stannite copper zinc silicon sulfide, N_S defect, at the allowed chemical potentials that minimize its formation energy | r²SCAN with HSE06 band edges | formation energy with Fermi level in mid gap: 1.91 eV
ScOsGe (space group P-62m) | DFT-r2SCAN | computed band gap with spin-orbit coupling: 0.00 eV
ordered Hf0.5Zr0.5O2 (space group Pc, No. 7), Si_Hf-Va_Zr complex, chemically ordered alloy | DFT-HSE06 (remark: the host may rearrange around Si_Hf–v_Zr(-1); Si_Hf–v_Zr can rearrange into a lower defect) | net spin moment (charge -1): 1 μB
ordered Ba0.25Sr0.75O (space group Cmmm, No. 65), Va_Ba defect | r²SCAN with HSE06 band edges (remark: further charges may be stable) | unpaired electrons (charge -1): 1 | unpaired electrons (charge -2): 0.00
pseudocubic Si3P4 (space group P-43m), Si vacancy, in the growth that favours it most | r²SCAN with HSE06 band edges (remark: further charges may be stable) | formation energy with Fermi level in mid gap: 1.56 eV
Zr3Sb (space group I-4, No. 82), (110) surface, Zr termination above Zr and ZrSb | DFT-r2SCAN | tensile surface stress averaged over directions: 0.2 N/m
K2MnS2 (space group Ibam, No. 72), (110) surface, K termination above S, from the bulk band edges | r²SCAN+rVV10 | ionization energy: 2.48 eV
Gd0.25La1.75CuO4 (space group I4/mmm, No. 139), statistically disordered mixed crystal | DFT-HSE06 | computed band gap: 2.26 eV
MgHf2O5 (space group Cmcm, No. 63), (100) surface, MgHf2O5 termination above MgHf2O5, from the bulk band edges | DFT-HSE06 | electron affinity: 0.78 eV
InZrI6 (space group C2) | r²SCAN+rVV10 | volume: 40.1 Å³ per atom
zinc telluride (ZnTe) (space group F-43m, No. 216), Al_Zn-Cl_Te complex | DFT-HSE06 (remark: Al_Zn–Cl_Te(-2) can rearrange into a lower defect; the host may rearrange around Al_Zn–Cl_Te(-2); Al_Zn–Cl_Te can rearrange into a lower defect; shallow levels aren't counted) | lowest stable charge: -2 e
LaMg4Rh (space group Pmma, No. 51), (100) surface, a half layer of Mg termination above Mg and Mg and, on the other side, a half layer of Mg termination above LaMgRh | DFT-r2SCAN | mean surface energy: 0.94 J/m² | mean tensile surface stress averaged over directions: 0.6 N/m
Li2TcI6 (space group R-3, No. 148) | r²SCAN+rVV10 | formation energy: -0.75 eV per atom
BaBe2Si2O7 (space group Pmn2_1, No. 31), hole self-trapping | DFT-r2SCAN | trapping energy: 0.97 eV | level above valence band: 2.41 eV | distortion energy: 1.44 eV
BiTa3O9 (space group P21/m) | DFT-r2SCAN | nearest neighbours (Ta–O): 1.84 Å | nearest neighbours (Bi–O): 2.41 Å
Hf3ZnN (space group Cmcm, No. 63), (010) surface, Zn termination above 2 Hf | DFT-r2SCAN | surface energy: 2.20 J/m²